HSE06 gives an O vacancy with 2 of its neighboring O swapped for 2 N, near the a-HfO2/a-SiO2 interface (1.2 angstroms inside the HfO2 (amorphous) from interface 1) (remark: one site in one model; involves a charge at which two N have bonded as N2 or its anion; the defect moves or rebonds away from this site; this method missed its lab check) an isotropic N-14 hyperfine coupling of the atom with the most spin (charge state +3) of 26.5 MHz.
HSE06 gives interstitial oxygen near the interfaces of SiO2 with the two polar faces of Al0.25Ga0.75N (0.4 Å into the amorphous SiO2 from interface 2, the N face, (000-1), of Al0.25Ga0.75N against SiO2, bonded to 1 N + 1 Si at charge +1, bonded to 1 Al + 1 Ga + 1 Si at charge -2) (remark: one site in one model; this method missed its lab check) an isotropic N-14 hyperfine coupling of the atom with the most spin (charge state -1) of 35.7 MHz.
HSE06 predicts that an O vacancy with added 2 F near the interface of SiO2 on GaN(1-100) (0.7 Å into the amorphous SiO2 from interface 1) (remark: one site in one model; this method missed its lab check) has an isotropic N-14 hyperfine coupling of the atom with the most spin (charge state +1) of 39.6 MHz.
HSE06 predicts that C_i near the nitrided SiO2/4H-SiC(11-20) interface (0.9 Å into the 4H-SiC from interface 2, bonded to 1 O at charge +2, bonded to 1 N + 3 Si at charge -2) (remark: one site in one model; this method missed its lab check) has an isotropic N-14 hyperfine coupling of the atom with the most spin (charge state +1) of 21.8 MHz.
HSE06 predicts that N on O's site near the interface of amorphous Al2O3 on amorphous InGa3Zn2O8 (1.2 Å into the amorphous Al2O3 from interface 1, at a site bonded to 2 Al + 1 Ga) (remark: one site in one model; this method missed its lab check) has an isotropic N-14 hyperfine coupling of the atom with the most spin (charge state 0) of 25.5 MHz.
HSE06 predicts that the V_GaH_3 complex near the Al2SiO5/GaN(0001) interface (3.5 Å into the GaN from its (0001) gallium-face interface with Al2SiO5 (interface 1)) (remark: one site in one model; its depth differs with its charge; this method missed its lab check) has an isotropic N-14 hyperfine coupling of the atom with the most spin (charge state +5) of 25.2 MHz.
HSE06 gives a Ga-site vacancy close to the interface of Si3N4 on the polar Al0.25Ga0.75N faces (5.8 Å deep in Al0.25Ga0.75N, measured from interface 1 (metal-polar (0001) face of Al0.25Ga0.75N against Si3N4), 4 N neighbours) (remark: one site in one model; the defect moves or rebonds away from this site; this method missed its lab check) an isotropic N-14 hyperfine coupling of the atom with the most spin (charge state +2) of 55.1 MHz.
HSE06 predicts that N on O's site near the interface of amorphous Al2O3 on amorphous InGaZn4O7 (6.4 Å into the amorphous InGaZn4O7 from interface 1, at a site bonded to 1 Ga + 1 In + 2 Zn) (remark: one site in one model; this method missed its lab check) has an isotropic N-14 hyperfine coupling of the atom with the most spin (charge state +2) of 38.5 MHz.
HSE06 predicts that near-interface N_O plus H in an a-Al2O3/a-InGaZnO4 stack (0.2 angstroms inside the InGaZnO4 (amorphous) from interface 1) (remark: one site in one model; the passivant doesn't stay bonded at the defect; this method missed its lab check) has an isotropic N-14 hyperfine coupling of the atom with the most spin (charge state +3) of 34.6 MHz.
HSE06 gives a vacancy on the Ga site near the interface of HfO2 and GaN (0001) (in GaN, 1.6 Å from interface 2 (GaN (000-1), N face, against HfO2), 4 N neighbours) (remark: one site in one model; the defect moves or rebonds away from this site; this method missed its lab check) an isotropic N-14 hyperfine coupling of the atom with the most spin (charge state +4) of 53.2 MHz.